First-principles data

Within DD-PBE0 on HSE06 geometries, Nb substituting for Si in 4H-SiC (4H polytype, charge -1, spin 1, on the quasi-cubic site of Si, about C3v symmetry, nucleus: C with 3 Si at 1.83 to 1.84 Å and 1 Nb at 2.08 Å, 2.08 Å from the atom with the most spin, mean of 3 alike) is found to have an A_iso(¹³C) of -6.73 MHz, an axial component b of the carbon-13 hyperfine tensor (A∥ = a + 2b) of 1.18 MHz and a net spin within the atom's Voronoi cell of 0.054 electrons. A Be-vacancy complex in cubic diamond (C) (charge -2, spin 1, about C3v symmetry, nucleus: C with 4 C at 1.54 Å, 2.46 Å from the atom with the most spin, mean of 6 alike) was studied in DD-PBE0 on HSE06 geometries, where its A_iso(¹³C) equals 12.0 MHz, its axial component b of the carbon-13 hyperfine tensor (A∥ = a + 2b) equals 1.79 MHz and its net spin within the atom's Voronoi cell equals 0.026 electrons.